DFT results

Task: estimate the r²SCAN molecular dynamics result for the recoil ejection of Mo from the surface of initially bare Mo(110), then modified (added F: 3.6 per nm²) (kick along the outward normal to the Mo atom, which has 10 Mo-Mo and 1 Mo-F bonds to the surface and lies 1.43 Å below the highest atom, 0.84 nm² cell at 0 K, one trajectory after a recoil of 8.331 eV).
Answer: increase in potential energy at t = 137.81 fs 6.86 eV, increase in potential energy at t = 177.04 fs 6.98 eV and increase in potential energy at t = 229.35 fs 7.28 eV

Task: estimate the r²SCAN molecular dynamics result for one impact of a neutral 25 eV H atom on clean Si(100) (p(2×2), buckled dimers) (incident along the normal, on a line that passes 1.79 Å from Si at the top and 0.84 Å from Si 1.4 Å below the top, slab at 0 K, depths below the host's highest atom, negative above it) (remark: the pseudopotentials make the closest collision's repulsion too low; one trajectory, not a mean).
Answer: increase in potential energy at t = 60.9 fs 4.43 eV

Q: What does r²SCAN molecular dynamics give for one impact of a neutral 25 eV Ar atom on β-Si₃N₄(0001) with 6.0 NH₂ and 6.0 NH per nm² after 4.0 NH₂ per nm² were exchanged for F (incident along the normal, aimed at a point 0.1 Å from the highest Si atom, on a line that passes 0.54 Å from H 0.8 Å above the top and 0.95 Å from N at the top, slab at 0 K, depths below the host's highest atom, negative above it) (remark: the total energy wasn't well conserved; one trajectory, not a mean)?
A: The increase in potential energy at t = 1.2 fs is -0.01 eV, the increase in potential energy at t = 7.1 fs is 0.05 eV, the increase in potential energy at t = 13 fs is 0.75 eV, the increase in potential energy at t = 19.1 fs is 3.55 eV, the increase in potential energy at t = 26.2 fs is 6.32 eV and the increase in potential energy at t = 34.8 fs is 6.77 eV.

Task: estimate the r²SCAN molecular dynamics result for one impact of a neutral 5 eV Cl atom on pristine TiN(100) (incident along the normal, on a line that passes 1.08 Å from N at the top and 1.12 Å from Ti 0.2 Å below the top, slab at 0 K, depths below the host's highest atom, negative above it) (remark: one trajectory, not a mean).
Answer: increase in potential energy at t = 1.3 fs -2.83 eV, increase in potential energy at t = 10.8 fs -3.32 eV, increase in potential energy at t = 20.3 fs -2.97 eV, increase in potential energy at t = 34.3 fs 2.63 eV, increase in potential energy at t = 58.7 fs 1.03 eV and increase in potential energy at t = 75.8 fs 0.21 eV

Q: What does r²SCAN molecular dynamics give for the recoil ejection of HfF5 from the surface of initially clean amorphous HfO₂ in which O is replaced by 2 F, 7.5 per square nanometre (kick along the outward normal to the group HfF5 as a whole with ligands that it shared with its neighbours, which has 2 Hf-F and 4 F-Hf bonds to the surface and whose Hf lies 1.82 Å below the highest atom, 1.19 nm² cell at 0 K, one trajectory after a recoil of 16.5 eV) (remark: may be off, as the trajectory didn't conserve energy well; a learned potential made the glass)?
A: The increase in potential energy at t = 144.4 fs is 7.91 eV, the increase in potential energy at t = 170.65 fs is 8.73 eV, the increase in potential energy at t = 196.11 fs is 8.92 eV and the increase in potential energy at t = 224.36 fs is 8.87 eV.

Task: estimate the r²SCAN molecular dynamics result for one impact of a neutral 50 eV Ar atom on α-quartz SiO2(0001) with 9.7 geminal silanols per nm², after 9.7 exchanges per nm² of OH for F (incident along the normal, on a line that passes 1.19 Å from F 1.3 Å above the top and 1.39 Å from Si at the top, slab at 0 K, depths below the host's highest atom, negative above it) (remark: one trajectory, not a mean).
Answer: increase in potential energy at t = 378.8 fs 16.30 eV and increase in potential energy at t = 420.4 fs 14.83 eV

Task: estimate the r²SCAN molecular dynamics result for one impact of a neutral 25 eV Ar atom on unterminated amorphous InGaZnO₄ (incident along the normal, on a line that passes 1.57 Å from Ga 1.9 Å below the top and 1.76 Å from O 2.2 Å below the top, slab at 0 K, depths below the host's highest atom, negative above it) (remark: one trajectory, not a mean; a learned potential made the glass).
Answer: increase in potential energy at t = 31.7 fs 5.13 eV, increase in potential energy at t = 38.5 fs 4.11 eV, increase in potential energy at t = 60.5 fs 9.21 eV, increase in potential energy at t = 100.4 fs 12.04 eV, increase in potential energy at t = 155.4 fs 14.21 eV and increase in potential energy at t = 255.9 fs 12.03 eV

Task: estimate the r²SCAN molecular dynamics result for one impact of a neutral 15 eV Ar atom on clean Ge(100) (p(2×2), buckled dimers) (incident along the normal, aimed at a point 0.1 Å from the middle of the widest gap between the top atoms, on a line that passes 1.88 Å from Ge 1.6 Å below the top and 0.26 Å from Ge 3.0 Å below the top, slab at 0 K, depths below the host's highest atom, negative above it) (remark: one trajectory, not a mean).
Answer: increase in potential energy at t = 49.8 fs 10.81 eV, increase in potential energy at t = 67.3 fs 7.01 eV, increase in potential energy at t = 106.3 fs 6.28 eV, increase in potential energy at t = 124.3 fs 7.26 eV, increase in potential energy at t = 142.3 fs 8.40 eV and increase in potential energy at t = 178.3 fs 9.83 eV

Q: What does r²SCAN molecular dynamics give for the recoil ejection of RuH from the surface of Ru(0001), with a full layer of H in fcc hollows (kick along the outward normal to the group RuH as a whole with ligands that it shared with its neighbours, which has 9 Ru-Ru, 2 Ru-H and 2 H-Ru bonds to the surface and whose Ru lies 1.04 Å below the highest atom, 1.01 nm² cell at 0 K, one trajectory after a recoil of 8.631 eV)?
A: The increase in potential energy at t = 140.86 fs is 7.74 eV and the increase in potential energy at t = 187.72 fs is 7.83 eV.

Task: estimate the r²SCAN molecular dynamics result for the recoil ejection of Al from the surface of initially clean Al(111) surface with O at a coverage of 14.5 × 10¹⁴ cm⁻² (kick along the outward normal to the Al atom, which has 9 Al-Al and 3 Al-O bonds to the surface and lies 0.72 Å below the highest atom, 0.83 nm² cell at 0 K, one trajectory after a recoil of 10.19 eV).
Answer: increase in potential energy at t = 53.35 fs 6.23 eV, increase in potential energy at t = 64.4 fs 6.42 eV, increase in potential energy at t = 81 fs 7.08 eV and increase in potential energy at t = 102 fs 7.11 eV